Simulation summary

A Cd-for-B substitution (Cd_B) in c-BN (with the pure elements as reservoirs) was studied in rev-vdW-DF2 with HSE06 band edges (remark: not converged with the cell's size; not checked against measurements), where its formation energy with Fermi level in mid gap equals 11.12 eV and its most stable charge with Fermi level in mid gap equals -1 e.
Within r2SCAN+rVV10 with HSE06 band edges, Mo on Bi's site in rhombohedral Bi2Se3 in R-3m (with the pure elements as reservoirs) (remark: not checked against measurements) is found to have a formation energy with Fermi level in mid gap of 0.51 eV and a most stable charge with Fermi level in mid gap of 0.00 e.
Within rev-vdW-DF2 with HSE06 band edges, a Fe-for-In substitution (Fe_In) in tetragonal ordered In₀.₅Al₀.₅P in P4̄m2, no. 115 (with the pure elements as reservoirs) (remark: not checked against measurements) is found to have a formation energy with Fermi level in mid gap of 1.25 eV and a most stable charge with Fermi level in mid gap of -1 e.
An Ag-for-Zr substitution (Ag_Zr) in ordered Hf₀.₅Zr₀.₅O₂ in Cmmm, no. 65 (with the pure elements as reservoirs) was studied in r2SCAN with HSE06 band edges (remark: not checked against measurements), where its formation energy with Fermi level in mid gap equals 10.78 eV and its most stable charge with Fermi level in mid gap equals -2 e.
Within HSE06, Sc on Ga's site in luzonite Ga3AlAs4 in P-43m (an ordered alloy, with the pure elements as reservoirs) (remark: a hybrid suits this metal reservoir poorly; not checked against measurements) is found to have a formation energy with Fermi level in mid gap of -0.66 eV, a most stable charge with Fermi level in mid gap of 0.00 e and a formation energy with Fermi level at valence band top (charge 0) of -0.66 eV.
Within rev-vdW-DF2 with HSE06 band edges, a Bi-for-In substitution (Bi_In) in cubic ordered In₀.₇₅Al₀.₂₅As in P4̄3m, no. 215 (an ordered alloy, with the pure elements as reservoirs) (remark: not checked against measurements) is found to have a formation energy with Fermi level in mid gap of 1.48 eV and a most stable charge with Fermi level in mid gap of 1 e.
Interstitial Co in MgZn3Se4 in P-43m (an ordered alloy, with the pure elements as reservoirs) was studied in rev-vdW-DF2 with HSE06 band edges (remark: a lower state may be missing; not checked against measurements), where its formation energy with Fermi level in mid gap equals 2.18 eV and its most stable charge with Fermi level in mid gap equals 1 e.
Within r2SCAN with HSE06 band edges, Be on Zr's site in ZrSiO4 in I41/amd (with the pure elements as reservoirs) (remark: not checked against measurements) is found to have a formation energy with Fermi level in mid gap of 7.21 eV and a most stable charge with Fermi level in mid gap of -2 e.
Within HSE06, Sb on C's site in Si2CN4 in Aea2 (with the pure elements as reservoirs) (remark: not checked against measurements) is found to have a formation energy with Fermi level in mid gap of 3.25 eV, a most stable charge with Fermi level in mid gap of -1 e, a formation energy with Fermi level at valence band top (charge +1) of 3.49 eV, a formation energy with Fermi level at valence band top (charge 0) of 4.17 eV, a formation energy with Fermi level at valence band top (charge -1) of 6.14 eV and a formation energy with Fermi level at valence band top (charge -2) of 11.10 eV.
Interstitial Pt (Ptᵢ) in fluorite CaF₂ (with the pure elements as reservoirs) was studied in r2SCAN with HSE06 band edges (remark: a lower state may be missing; not checked against measurements), where its formation energy with Fermi level in mid gap equals 6.50 eV and its most stable charge with Fermi level in mid gap equals 0.00 e.
A Sb-for-Mg substitution (Sb_Mg) in cubic ordered Mg₀.₇₅Cd₀.₂₅Te in P4̄3m, no. 215 (an ordered alloy, in the growth that favours it most, with chemical potentials relative to the elements of 0 eV for Sb and -1.83 eV for Mg) was studied in r2SCAN+rVV10 with HSE06 band edges (remark: not checked against measurements), where its formation energy with Fermi level in mid gap equals 1.34 eV.
Interstitial Ar (Arᵢ) in rhombohedral Bi₃SbTe₆ in R3̄m, no. 166 (an ordered alloy, with the pure elements as reservoirs) was studied in r2SCAN+rVV10 with HSE06 band edges (remark: a lower state may be missing; not converged with the cell's size; not checked against measurements), where its formation energy with Fermi level in mid gap equals 1.86 eV and its most stable charge with Fermi level in mid gap equals 0.00 e.
Within r2SCAN+rVV10 with HSE06 band edges, a Ga-for-Ge substitution (Ga_Ge) in triclinic ordered GeSe₀.₂₅S₀.₇₅ in P1̄, no. 2 (an ordered alloy, on the 2i site with 3 S neighbours at a mean 2.44 Å, with the pure elements as reservoirs) (remark: not checked against measurements) is found to have a formation energy with Fermi level in mid gap of -0.26 eV and a most stable charge with Fermi level in mid gap of -1 e.
A Ni-for-Zn substitution (Ni_Zn) in tetragonal ordered Mg₀.₅Zn₀.₅Se in P4̄m2, no. 115 (an ordered alloy, with the pure elements as reservoirs) was studied in r2SCAN+rVV10 with HSE06 band edges (remark: not checked against measurements), where its formation energy with Fermi level in mid gap equals 1.53 eV and its most stable charge with Fermi level in mid gap equals 0.00 e.
Within rev-vdW-DF2 with HSE06 band edges, a Pt-for-Sb substitution (Pt_Sb) in tellurantimony (Sb₂Te₃) (with the pure elements as reservoirs) (remark: an unsure finite-size correction; a lower state may be missing; not checked against measurements) is found to have a formation energy with Fermi level in mid gap of 0.34 eV and a most stable charge with Fermi level in mid gap of -1 e.
Within HSE06, a Pd-for-Li substitution (Pd_Li) in ferroelectric LiTaO₃ (with the pure elements as reservoirs) (remark: a hybrid suits this metal reservoir poorly; not checked against measurements) is found to have a formation energy with Fermi level in mid gap of 4.27 eV, a most stable charge with Fermi level in mid gap of 1 e, a formation energy with Fermi level at valence band top (charge +3) of -3.08 eV, a formation energy with Fermi level at valence band top (charge +2) of -0.79 eV, a formation energy with Fermi level at valence band top (charge +1) of 1.55 eV and a formation energy with Fermi level at valence band top (charge 0) of 5.01 eV.
A Mn-for-Pb substitution (Mn_Pb) in galena (PbS) (with the pure elements as reservoirs) was studied in r2SCAN+rVV10 with HSE06 band edges (remark: not checked against measurements), where its formation energy with Fermi level in mid gap equals -0.44 eV and its most stable charge with Fermi level in mid gap equals 0.00 e.
Within rev-vdW-DF2 with HSE06 band edges, a Fe-for-Hf substitution (Fe_Hf) in monoclinic HfO₂ in P2₁/c, no. 14 (with the pure elements as reservoirs) (remark: not checked against measurements) is found to have a formation energy with Fermi level in mid gap of 7.27 eV and a most stable charge with Fermi level in mid gap of -1 e.
Within r2SCAN with HSE06 band edges, a Nb-for-Al substitution (Nb_Al) in α-AlF₃ in R3̄c, no. 167 (with the pure elements as reservoirs) (remark: not checked against measurements) is found to have a formation energy with Fermi level in mid gap of 3.65 eV and a most stable charge with Fermi level in mid gap of 1 e.
Interstitial Ni (Niᵢ) in cubic ordered InAs₀.₂₅P₀.₇₅ in P4̄3m, no. 215 (an ordered alloy, with the pure elements as reservoirs) was studied in rev-vdW-DF2 with HSE06 band edges (remark: a lower state may be missing; not checked against measurements), where its formation energy with Fermi level in mid gap equals 1.23 eV and its most stable charge with Fermi level in mid gap equals 0.00 e.
Ti on Mg's site in MgAl2O4 spinel in Fd-3m (with the pure elements as reservoirs) was studied in rev-vdW-DF2 with HSE06 band edges (remark: not checked against measurements), where its formation energy with Fermi level in mid gap equals 0.34 eV and its most stable charge with Fermi level in mid gap equals 2 e.
Within rev-vdW-DF2 with HSE06 band edges, a K-for-Hf substitution (K_Hf) in CdI2-type HfS₂ (with the pure elements as reservoirs) (remark: a lower state may be missing; not checked against measurements) is found to have a formation energy with Fermi level in mid gap of 5.26 eV and a most stable charge with Fermi level in mid gap of -3 e.
An Ir-for-Ga substitution (Ir_Ga) in cubic ordered Ga₀.₈₇₅Al₀.₁₂₅As in F4̄3m, no. 216 (an ordered alloy, on the 4a site with 4 As neighbours at a mean 2.46 Å, with the pure elements as reservoirs) was studied in HSE06 (remark: a hybrid suits this metal reservoir poorly; not checked against measurements), where its formation energy with Fermi level in mid gap equals 2.42 eV, its most stable charge with Fermi level in mid gap equals 0.00 e, its formation energy with Fermi level at valence band top (charge +2) equals 1.66 eV, its formation energy with Fermi level at valence band top (charge +1) equals 1.77 eV, its formation energy with Fermi level at valence band top (charge 0) equals 2.42 eV and its formation energy with Fermi level at valence band top (charge -1) equals 3.37 eV.
A Cd-for-Y substitution (Cd_Y) in trigonal YOF (with the pure elements as reservoirs) was studied in r2SCAN with HSE06 band edges (remark: not checked against measurements), where its formation energy with Fermi level in mid gap equals 6.90 eV and its most stable charge with Fermi level in mid gap equals -1 e.
Within HSE06, an Au-for-Zn substitution (Au_Zn) in cubic ordered ZnSe₀.₂₅S₀.₇₅ in P4̄3m, no. 215 (an ordered alloy, with the pure elements as reservoirs) (remark: not checked against measurements) is found to have a formation energy with Fermi level in mid gap of 2.58 eV, a most stable charge with Fermi level in mid gap of -1 e, a formation energy with Fermi level at valence band top (charge +1) of 2.84 eV, a formation energy with Fermi level at valence band top (charge 0) of 3.10 eV and a formation energy with Fermi level at valence band top (charge -1) of 4.10 eV.
Interstitial Cr (Crᵢ) in monoclinic Al₇BN₈ in Cm, no. 8 (an ordered alloy, with the pure elements as reservoirs) was studied in r2SCAN with HSE06 band edges (remark: a lower state may be missing; not checked against measurements), where its formation energy with Fermi level in mid gap equals 3.38 eV and its most stable charge with Fermi level in mid gap equals 1 e.
Within r2SCAN+rVV10 with HSE06 band edges, interstitial Ru (Ruᵢ) in triclinic ordered GeSe₀.₇₅S₀.₂₅ in P1̄, no. 2 (an ordered alloy, with the pure elements as reservoirs) (remark: a lower state may be missing; not checked against measurements) is found to have a formation energy with Fermi level in mid gap of 1.13 eV and a most stable charge with Fermi level in mid gap of 0.00 e.
Within r2SCAN with HSE06 band edges, a Ni-for-Zr substitution (Ni_Zr) in rhombohedral Pb₂ZrTiO₆ (lead zirconium titanium oxide) in R3m, no. 160 (in the growth that favours it most, with chemical potentials relative to the elements of -1.31 eV for Ni and -9.04 eV for Zr) (remark: not checked against measurements) is found to have a formation energy with Fermi level in mid gap of -0.67 eV.
Within HSE06, a Nb-for-Ba substitution (Nb_Ba) in tetragonal perovskite BaTiO₃ (with the pure elements as reservoirs) (remark: the perfect host is probably unstable at 0 K; a hybrid suits this metal reservoir poorly; not checked against measurements) is found to have a formation energy with Fermi level in mid gap of 0.31 eV, a most stable charge with Fermi level in mid gap of 3 e, a formation energy with Fermi level at valence band top (charge +3) of -4.71 eV, a formation energy with Fermi level at valence band top (charge +2) of -2.29 eV and a formation energy with Fermi level at valence band top (charge +1) of 1.00 eV.
Interstitial Ru (Ruᵢ) in cubic ordered Ga₀.₂₅Al₀.₇₅P in P4̄3m, no. 215 (an ordered alloy, with the pure elements as reservoirs) was studied in rev-vdW-DF2 with HSE06 band edges (remark: a lower state may be missing; not checked against measurements), where its formation energy with Fermi level in mid gap equals 2.54 eV and its most stable charge with Fermi level in mid gap equals 1 e.
Nb on Ga's site in zinc-blende GaP in F-43m (with the pure elements as reservoirs) was studied in r2SCAN with HSE06 band edges (remark: not checked against measurements), where its formation energy with Fermi level in mid gap equals 1.47 eV and its most stable charge with Fermi level in mid gap equals 0.00 e.
Within HSE06, a Zn-for-Al substitution (Zn_Al) in tetragonal ordered Ga₀.₅Al₀.₅Sb in P4̄m2, no. 115 (an ordered alloy, with the pure elements as reservoirs) (remark: not checked against measurements) is found to have a formation energy with Fermi level in mid gap of 0.31 eV, a most stable charge with Fermi level in mid gap of -1 e and a formation energy with Fermi level at valence band top (charge -1) of 0.86 eV.